- zinc-blende Si₀.₅Ge₀.₅, B_Ge-V_Si complex, an ordered alloy, charge 0, spin 1/2, about Cs symmetry, nucleus: Si with 4 Ge at 2.40 to 2.41 Å, 6.06 Å from the atom with the most spin: DD-PBE0 on HSE06 geometries ∫(ρ↑ − ρ↓) dV over the atom's Voronoi cell 0.015 electrons
- m-zirconium dioxide, Cu_Zr center, charge 0, spin 1/2, about C1 symmetry, nucleus: Zr with 7 O at 2.08 to 2.18 Å, 2.08 Å from the atom with the most spin: DD-PBE0 on HSE06 geometries ∫(ρ↑ − ρ↓) dV over the atom's Voronoi cell -0.019 electrons
- ordered Hf₀.₅Zr₀.₅O₂ (Pc), V_O-V_O complex, polar orthorhombic phase, Hf and Zr in alternate (001) planes, charge -1, spin 1/2, on the O site with 2 Hf and 2 Zr at a mean 2.19 Å and the O site with 2 Hf and 2 Zr at a mean 2.19 Å, about C1 symmetry, nucleus: Zr with 5 O at 2.12 to 2.28 Å, with the most spin: r2SCAN on HSE06 geometries (remark: this charge is never the stable one) ∫(ρ↑ − ρ↓) dV over the atom's Voronoi cell 0.357 electrons
- β-silicon nitride (P6₃/m), Taᵢ center, charge 0, spin 1/2, about S6 symmetry, nucleus: Si with 4 N at 1.74 to 1.76 Å, 2.76 Å from the atom with the most spin, mean of 6 alike: r2SCAN on HSE06 geometries ∫(ρ↑ − ρ↓) dV over the atom's Voronoi cell 0.000 electrons
- diamond cubic silicon, As_Si-Zn_Si complex, charge 0, spin 1/2, about Cs symmetry, nucleus: Si with 3 Si at 2.33 to 2.36 Å and 1 Zn at 2.41 Å, with the most spin, mean of 2 alike: r2SCAN on HSE06 geometries ∫(ρ↑ − ρ↓) dV over the atom's Voronoi cell 0.142 electrons
- monoclinic hafnia, V_Hf-V_O complex, charge -3, spin 1/2, on the O site with 3 Hf at a mean 2.08 Å, about C1 symmetry, nucleus: O with 4 Hf at 2.10 to 2.27 Å, 2.1 Å from the atom with the most spin: r2SCAN on HSE06 geometries ∫(ρ↑ − ρ↓) dV over the atom's Voronoi cell 0.014 electrons
- 4H-SiC (P63mc), N on C's site next to interstitial F, 4H polytype, charge +1, spin 1/2, on the quasi-cubic site of C, about Cs symmetry, nucleus: Si with 4 C at 1.87 to 1.91 Å, 2.44 Å from the atom with the most spin: DD-PBE0 on HSE06 geometries (remark: this charge is never the stable one) ∫(ρ↑ − ρ↓) dV over the atom's Voronoi cell 0.001 electrons
- zircon-type hafnium orthosilicate, V_O center, charge +1, spin 1/2, about Cs symmetry, nucleus: Hf with 7 O at 2.02 to 2.26 Å, 3.74 Å from the atom with the most spin: PBEsol on HSE06 geometries (remark: this charge is never the stable one) ∫(ρ↑ − ρ↓) dV over the atom's Voronoi cell 0.077 electrons